Calculated properties

DFT (PBEsol) predicts that the (010) orthorhombic KTlCu2Cl4 surface [No. 23] (14.7 Å thick film) has an ionisation energy of 5.79 eV.
HLE17 predicts that a 2D sheet of monoclinic WO2F2 [No. 9] (number of layers: 2) has an ionisation energy of 11.21 eV.
HSE06 hybrid DFT predicts that a (010)-oriented film of SrNiF4 (slab thickness of about 7 Å, surface indexed in the ordered cell) (remark: not the ground state) has an ionisation energy of 8.15 eV.
HSE06 hybrid DFT gives the (10-10) hexagonal MgCuP surface [No. 186] (10.2 Å thick film) an ionisation energy of 4.24 eV.
DFT-LDA gives the (010) monoclinic Li3Tl2Br5 surface [No. 12] (4.2 Å thick film) an ionisation energy of 6.47 eV.
DFT (PBEsol) predicts that the (010) orthorhombic Cu2SiS3 surface [No. 44] (10.8 Å thick film) has an ionisation energy of 4.68 eV.
HSE06 hybrid DFT gives the (110) orthorhombic YSO surface [No. 64] (10.2 Å thick film) an ionisation energy of 4.72 eV.
HISS gives the (110) orthorhombic MnCoO4 surface [No. 74] (4.0 Å thick film) (remark: doubtful: this k-mesh is coarse for a metal) an ionisation energy of 7.60 eV.
DFT (PBEsol) gives the (100) surface of Ag2GeSSe2 [Cmc21] (18.2 Å film) an ionisation energy of 5.31 eV.
HSE06 hybrid DFT gives the (100) surface of B2NP [Pmn21] (4.3 Å film) an ionisation energy of 6.51 eV.
GAM predicts that the (010) monoclinic Tl2Se3 surface [No. 15] (12.6 Å thick film) has an ionisation energy of 4.36 eV.
DFT (PBEsol) predicts that the (001) monoclinic RbSbO2 surface [No. 15] (7.0 Å thick film) has an ionisation energy of 4.40 eV.
HSE06 hybrid DFT predicts that the (010) orthorhombic ordered K0.5Li0.5Br surface [No. 63] (7.2 Å thick film) has an ionisation energy of 7.36 eV.
r2SCAN+D3(BJ) gives a sheet of Re2SSe2Te [P-1] (1 layer) an ionisation energy of 5.27 eV.
HSE06 hybrid DFT gives the (100) tetragonal Cs3TaO4 surface [No. 121] (6.1 Å thick film) an ionisation energy of 4.72 eV.
HSE06 hybrid DFT gives a sheet of InGa3Se4 (remark: doubtful) an ionisation energy of 6.40 eV.
DFT (PBEsol) gives N substituting for Se (site 3 of 3) in a sheet of In8Te2Se3S3 (1 in 6) (remark: doubtful) an ionisation energy of 5.32 eV.
HSE06 hybrid DFT predicts that the (001) surface of cotunnite-type MnF2 [Pnma] (3.4 Å film) (remark: not the ground state) has an ionisation energy of 7.48 eV.
DFT-LDA predicts that a 2D sheet of monoclinic Mo2S2SeTe [No. 6] (1 monolayer) (remark: doubtful) has an ionisation energy of 5.38 eV.
SCAN+rVV10 predicts that a (001)-oriented film of MgZrN2 (film thickness ca. 11 Å, Miller–Bravais indices {11-20} in the hexagonal parent, Ca substitution at the outermost Mg positions) has an ionisation energy of 3.15 eV.
HISS predicts that a 2D sheet of monoclinic USbAsO6 [No. 8] (1 monolayer) (remark: doubtful) has an ionisation energy of 7.36 eV.
HSE06 hybrid DFT predicts that the (11-20) rhombohedral Hg2Zn3Se3Te2 surface [No. 160] (8.5 Å thick film) has an ionisation energy of 5.81 eV.
r2SCAN meta-GGA predicts that the (110) monoclinic KTaO3 surface [No. 15] (7.8 Å thick film) has an ionisation energy of 5.40 eV.
MS0 predicts that the (010) monoclinic MgCuInTe3 surface [No. 8] (8.9 Å thick film) has an ionisation energy of 5.07 eV.